Simulation summary

| formula | space group | theory | remark | result |
|---|---|---|---|---|
| tetragonal Ir3Sn4Sr2Zn | P-4m2 | r²SCAN | - | mean atoms-in-molecules (AIM) charge on Sr 1.42 e; mean atoms-in-molecules (AIM) charge on Ir -1.40 e; mean atoms-in-molecules (AIM) charge on Zn 0.04 e; mean atoms-in-molecules (AIM) charge on Sn 0.33 e |
| MgSc2SnO6 | R3 | r²SCAN | - | n(O 2p) per atom summed over filled states 5.1; O 2p-band center vs. VBM (occupied states) -1.55 eV |
| triclinic AuF5Pd | P-1 | HSE | - | calculated smallest direct band-gap energy E_g,dir 2.00 eV |
| LiAcPt2Ge2 | P-3m1 | r²SCAN | - | minimum platinum–germanium bond distance d_min 2.52 Å; minimum lithium–germanium bond distance d_min 2.82 Å; minimum actinium–platinum bond distance d_min 3.37 Å |
| rhombohedral Al9Sr5 | R-3m | r²SCAN | - | volume-specific absorption cross-section σ_abs/V of a small sphere in H₂O (400–700 nm) 15 μm²/μm³; volume-specific absorption cross-section σ_abs/V of a small sphere in H₂O (700–1350 nm) 5.7 μm²/μm³ |
| tetragonal AgRu2Zn9 | P4/mmm | r²SCAN | - | mean atoms-in-molecules (AIM) charge on Ru -0.54 e; mean atoms-in-molecules (AIM) charge on Ag -0.33 e; mean atoms-in-molecules (AIM) charge on Zn 0.16 e |
| La2RhGe | P21/m | r²SCAN | - | electric field gradient V_zz at Rh -16.4 ×10²¹ V/m²; EFG asymmetry (Rh) 0.93; electric field gradient V_zz at Ge 3.35 ×10²¹ V/m²; EFG asymmetry (Ge) 0.43; magnitude of C_Q(Ge) 15.9 MHz; highest nuclear quadrupole resonance frequency of germanium 2.61 MHz |
| B2 AsU | - | r²SCAN | - | net spin moment 1.49 Bohr magnetons per atom |
| monoclinic NiPd8Pt2 | C2/m | HSE | - | calculated VBM–CBM gap 0.00 eV |
| orthorhombic Ga3Ni5Si2 | Cmcm | r²SCAN | - | n(Si 3p) per atom summed over filled states 2.9; silicon 3p band centre (filled states only, Fermi level at zero) -4.51 eV |
| trigonal Pt3TiZn2 | P-3m1 | r²SCAN | - | ħω_p (intraband, unscreened) 4.04 eV; lowest of the three principal unscreened plasma energies 3.73 eV; lowest plasmon excitation energy 18.34 eV; −ε_1/ε_2 at 633 nm 0.24; fraction of incident sunlight absorbed by an opaque specimen 40 %; visible transmittance T_vis at a film thickness of 10 nm 34 % |
| cubic AlAs8Ga7 | F-43m | r²SCAN | - | elastic constant C11 117 GPa; elastic constant C12 50.7 GPa; elastic constant C44 60.0 GPa |
| cubic Nb6SnTe | Pm-3 | r²SCAN | - | Im ε_inter at ħω = 3 eV 22; Im ε_inter at ħω = 5 eV 8.8 |
| cubic MnO4Sc2 | Fd-3m | r2SCAN+U | - | n(Mn 3d) per atom summed over filled states 5.2; Mn 3d-band center vs. VBM (occupied states) -1.90 eV; n(Sc 3d) per atom summed over filled states 1.2; Sc 3d-band center vs. VBM (occupied states) -3.07 eV; n(O 2p) per atom summed over filled states 5.1; O 2p-band center vs. VBM (occupied states) -2.67 eV |
| tetragonal B4Ni6Sc | I-42m | r²SCAN | - | ħω_p (intraband, unscreened) 2.52 eV; lowest of the three principal unscreened plasma energies 1.79 eV; lowest plasmon excitation energy 19.71 eV; −ε_1/ε_2 at 633 nm 0.35; fraction of incident sunlight absorbed by an opaque specimen 40 %; visible transmittance T_vis at a film thickness of 10 nm 28 % |
| tetragonal Mg2NiPd9 | P4/mmm | r2SCAN+SOC | - | Ni orbital magnetic moment (spin quantization axis along c) 0.083 μ_B; Ni orbital moment for magnetization along the a axis 0.101 μ_B |
| orthorhombic Ru3Ta | Imm2 | r²SCAN | - | R at λ = 450 nm 69 %; R at λ = 550 nm 66 %; R at λ = 633 nm 66 %; R at λ = 650 nm 66 % |
| orthorhombic CuNaS4Sm2 | Cmcm | r²SCAN | 4f levels left out | energy above the ground-state hull 19 meV atom⁻¹; density 4.70 g/cm³ |
| Cu3Ag | Cmmm | r²SCAN | - | CIE 1976 lightness 86; redness (a*) 2; CIELAB b* 9; colour coordinate C* (CIELAB) 9 |
| C3H9NO3S | P212121 | r2SCAN+rVV10 | - | E_f -0.54 eV/atom |
| monoclinic Ac2CN2S2 | C2/m | HSE | - | calculated VBM–CBM gap 4.08 eV |
| tetragonal LiNaO4Se | I-4 | r²SCAN | - | energy offset between the first and second valence bands 0.00 eV |
| orthorhombic Pt3Ta2V | Pmma | r²SCAN | - | E_f -0.69 eV/atom |
| tetragonal Ge3Ir4ScSr2 | P-4m2 | r²SCAN | - | avg. Im ε_inter for λ from 800 to 2500 nm 25 |
| orthorhombic BaPd2Sr | Amm2 | r²SCAN | - | dip position in the reflection spectrum 620 nm; reflectance at the local minimum of the reflection spectrum 40 % |
| hexagonal In6PdSb2 | P-62m | r2SCAN+rVV10 | - | volume-specific absorption cross-section σ_abs/V of a small sphere in H₂O (400–700 nm) 9.4 μm²/μm³; volume-specific absorption cross-section σ_abs/V of a small sphere in H₂O (700–1350 nm) 2.3 μm²/μm³ |
| Tl2Cr2TaSe6 | C2/m | r2SCAN+rVV10 | - | spontaneous magnetization 0.30 T; spin polarization P at the Fermi energy 100 % |
| monoclinic Ge2La6PS3 | C2/m | r2SCAN+rVV10 | - | Im ε_inter at ħω = 0.5 eV 3.0; Im ε_inter at ħω = 0.75 eV 5.8; Im ε_inter at ħω = 1 eV 9.6; Im ε_inter at ħω = 1.25 eV 10; Im ε_inter at ħω = 1.5 eV 9.5; Im ε_inter at ħω = 2 eV 6.3 |
| orthorhombic F5ScSr | Immm | r²SCAN | - | electron effective mass m_n* (density of states) 11 m0; CB effective density of states at 300 K 9.4e+20 cm⁻³; energy offset of the second conduction band from the first 0.21 eV; effective mass of a hole (m*_h) 12 m0; effective hole mass for density of states calculations 17 m0; effective density of states in the valence band at 300 K 1.8e+21 cm⁻³ |
| monoclinic Li4O6PtRh | C2 | r²SCAN | - | CBM effective mass 27.00 m0 |
| monoclinic CCr2Hf2Si2 | C2/m | r²SCAN | - | calculated band gap including spin-orbit coupling 0.00 eV |
| tetragonal Ge2ScZr2 | P4/mbm | r²SCAN | - | Sc 3d contribution to N(E_F) in states per eV per Sc atom 0.80; Zr 4d contribution to N(E_F) in states per eV per Zr atom 0.76; Ge 4s contribution to N(E_F) in states per eV per Ge atom 0.005; Ge 4p contribution to N(E_F) in states per eV per Ge atom 0.094 |